Simulation summary

As measured, Al2Te3 (hexagonal) has a density of 4.5 g/cm³ (298 K). Al2Te3 (I41md) was studied in r²SCAN, where its density equals 4.038 g/cm³, its mean distance to the nearest neighbour equals 2.607 Å, its lattice constant a equals 7.757 Å, its lattice constant c equals 11.94 Å and its mean distance from the Al site to its 4 nearest neighbours equals 2.645 Å.
Hf2TeSe5 (Pm) was studied in r2SCAN+D3(BJ), where its density equals 7.376 g/cm³, its mean distance to the nearest neighbour equals 2.590 Å, its lattice constant a equals 5.407 Å, its lattice constant b equals 3.770 Å, its lattice constant c equals 9.787 Å and its β of the conventional cell equals 97.05 °.
Within r2SCAN+D3(BJ), HfTiSe2Te2 (Pm) is found to have a density of 6.734 g/cm³, a mean distance to the nearest neighbour of 2.653 Å, a lattice constant a of 6.457 Å, a lattice constant b of 3.757 Å, a lattice constant c of 6.500 Å and a β of the conventional cell of 90.02 °.
Within HSE06, Cd3PbTe4 (Pmm2) is found to have a density of 5.715 g/cm³, a mean distance to the nearest neighbour of 2.880 Å, a lattice constant a of 4.688 Å, a lattice constant b of 9.670 Å, a lattice constant c of 6.761 Å and a mean distance from the Pb site to its 4 nearest neighbours of 3.134 Å.